First-principles data

Task: estimate the WC result for Cu2PdLa [R3m, rhombohedral].
Answer: formation energy per atom -0.32 eV per atom

Task: estimate the vdW-DF-cx result for Nb2WTaS8 [P3m1, trigonal] (remark: doubtful: it includes the strain energy of another functional's geometry).
Answer: formation energy per atom -1.31 eV per atom

Task: estimate the r²SCAN result for MgGaZnTa [I-4m2, tetragonal].
Answer: formation energy per atom 0.13 eV per atom

Task: estimate the HSE result for ZnNiPdCa2 [Imm2, orthorhombic].
Answer: formation energy per atom -0.48 eV per atom

Q: What does optB88-vdW give for LaOBr [P4/nmm] (remark: doubtful: it includes the strain energy of another functional's geometry)?
A: The formation energy per atom is -3.43 eV per atom.

Task: estimate the AM05+SOC result for TiTaB4 [Pmmm, orthorhombic] (superlattice period 1 + 1) (remark: doubtful: it includes the strain energy of another functional's geometry).
Answer: formation energy per atom -0.96 eV per atom

Task: estimate the r²SCAN result for TiNb2Mn3 [P4/mmm].
Answer: formation energy per atom -0.04 eV per atom

Q: What does PET-OMat-S (machine-learned potential) give for Na2K2SSe [P4mm, tetragonal]?
A: The formation energy per atom is -1.09 eV per atom.

Q: What does r²SCAN give for NiPt2Nb [I-4m2, tetragonal]?
A: The formation energy per atom is -0.58 eV per atom.

Q: What does MACE-MPA-0 (machine-learned potential) give for BaSbO2Cl [Cmcm]?
A: The formation energy per atom is -2.25 eV per atom.

Task: estimate the MACE-MPA-0 (machine-learned potential) result for GaAsO4 [C2221, orthorhombic].
Answer: formation energy per atom -1.66 eV per atom
When GaAsO4 (P3121) is measured, the formation enthalpy is -240.6 kcal/mol, or -1.739 eV/atom (298 K).

Task: estimate the GGA-PBEsol result for PtMgH4 [Immm, orthorhombic].
Answer: formation energy per atom -0.30 eV per atom

Q: What does r2SCAN+rVV10 give for AlInGa2N2As2 [Pm] (remark: doubtful: it includes the strain energy of another functional's geometry)?
A: The formation energy per atom is -0.43 eV per atom.

Task: estimate the SevenNet-l3i5 (machine-learned potential) result for CuKTe [Cmcm, orthorhombic] (remark: doubtful: it relaxed to a cell whose proportions differ from the given one's by over 8%).
Answer: formation energy per atom -0.52 eV per atom

Task: estimate the DFT-LDA result for Ta4Ge3P [C2, monoclinic] (remark: doubtful: it includes the strain energy of another functional's geometry).
Answer: formation energy per atom -0.30 eV per atom

Q: What does r²SCAN give for K2ScBiTe4 [P2/m]?
A: The formation energy per atom is -1.11 eV per atom.

Q: What does r²SCAN give for Zn4LaSi3 [P4/mmm, tetragonal]?
A: The formation energy per atom is -0.27 eV per atom.

Task: estimate the rev-vdW-DF2 result for TaScB4 [P6/mmm, hexagonal].
Answer: formation energy per atom -0.91 eV per atom

Q: What does WC give for BaTeBr [Immm, orthorhombic] (remark: doubtful: it includes the strain energy of another functional's geometry)?
A: The formation energy per atom is -1.75 eV per atom.

Task: estimate the GGA-PBEsol result for Cd2Al2SiGeN6 [P1].
Answer: formation energy per atom -0.74 eV per atom

Q: What does GGA-PBEsol give for Sc2NbGaC [P4/mmm]?
A: The formation energy per atom is -0.55 eV per atom.

Task: estimate the HSE result for RbNaPtF6 [P312].
Answer: formation energy per atom -2.24 eV per atom

Task: estimate the MACE-MPA-0 (machine-learned potential) result for CsKAg2O4 [C2].
Answer: formation energy per atom -0.79 eV per atom

Q: What does DFT-LDA give for Ga5NAs4 [Imm2, orthorhombic] (remark: doubtful: it includes the strain energy of another functional's geometry)?
A: The formation energy per atom is -0.33 eV per atom.

Q: What does r²SCAN give for Al2GaIn2Sb5 [R3m, rhombohedral]?
A: The formation energy per atom is -0.23 eV per atom.

Task: estimate the GGA-PBEsol result for Ba4Hf3O10 [I4/mmm].
Answer: formation energy per atom -3.34 eV per atom

Task: estimate the RPA@r2SCAN result for AlPtTi [P63/mmc, hexagonal].
Answer: formation energy per atom -0.94 eV per atom

Task: estimate the HSE result for In3Ga5Sb8 [I-4m2].
Answer: formation energy per atom -0.23 eV per atom

Q: What does GGA-PBEsol give for PbSnSeTe [R-3m]?
A: The formation energy per atom is -0.41 eV per atom.

Q: What does DFT-LDA give for PtZr3S4Se2Te2 [P1, triclinic]?
A: The formation energy per atom is -1.12 eV per atom.

Q: What does optB88-vdW give for Ni5Au [P4/mmm]?
A: The formation energy per atom is 0.08 eV per atom.

Task: estimate the r2SCAN+D3(BJ)-ATM result for Sc5AlN6 [Cmmm].
Answer: formation energy per atom -2.05 eV per atom